| crystal | symmetry | method | result |
|---|---|---|---|
| Ce1 Dy3 K3 S8 | No. 166 | r2SCAN+rVV10 | ΔH_f -2.1 eV per atom |
| C12H12N6O4 | No. 2 | r2SCAN+rVV10 | incompressibility 14 GPa |
| Co7 Fe1 | No. 65 | r2SCAN meta-GGA | Fermi-level DOS projected onto Fe 3d orbitals (per eV per Fe atom) 0.43; Fermi-level DOS projected onto Co 3d orbitals (per eV per Co atom) 0.47 |
| TaNbC | Pnma | r2SCAN meta-GGA | 11 component of the elastic stiffness tensor in Voigt notation 465 GPa; 12 component of the elastic stiffness tensor in Voigt notation 141 GPa; 13 component of the elastic stiffness tensor in Voigt notation 161 GPa; 22 component of the elastic stiffness tensor in Voigt notation 490 GPa; 23 component of the elastic stiffness tensor in Voigt notation 134 GPa; 33 component of the elastic stiffness tensor in Voigt notation 469 GPa |
| Cu1 In3 Sc4 | No. 123 | r2SCAN meta-GGA | unscreened plasma energy of the conduction electrons 3.49 eV; smallest eigenvalue of the unscreened plasma frequency tensor 2.89 eV; lowest volume plasmon energy E_p 12.89 eV; solar absorptance of an opaque sample 47 %; light transmittance τ_v of a 10 nm layer 26 %; hyperbolic window width 0.00 eV |
| La5 Pd1 Sn2 | No. 55 | r2SCAN meta-GGA | plasma frequency 1.54 eV; Fermi-surface rms average of v_F 2.05 ×10⁵ m/s; λ × ρ_0 45.1 ×10⁻¹⁶ Ω m²; ħω_p,min 1.07 eV; highest plasma frequency ω_p in any direction 2.15 eV; best-axis ρλ 24.7 ×10⁻¹⁶ Ω m² |
| CrZrSe3 | R-3 | r2SCAN meta-GGA | ρλ along the worst axis 64.6 ×10⁻¹⁶ Ω m²; degree of transport spin polarisation 100 % |
| LiNbSe3 | Cc | r2SCAN + SOC | valence-band spin splitting Δ_v 0.00 meV; valence-band spin-splitting coefficient α 0.06 eV Å; spin splitting of the conduction band 15 meV |